crystal, symmetry, functional, remark, volume [Å³/atom]
CaRu2S5O, Cm, SevenNet-0 (machine-learned potential), -, 17.8
Fe2Pd3Pt3, Fmmm, SevenNet-l3i5 (machine-learned potential), not the ground state, 14.8
Fe4Pt2Pd2GaSi2Ge, I4mm, GGA-PBEsol, -, 13.2
Ti2ZrCoRh2, I4mm, GGA-PBEsol, -, 14.8
HfWN, P3m1, r²SCAN+D3(BJ), -, 13.5
Ta3Ti2WRu6, Imm2, GGA-PBEsol, -, 14.9
Al5InGa2Sb4As4, P1, HSE06, -, 27.3
CaLa2O2, I4/mmm, r²SCAN, -, 31.3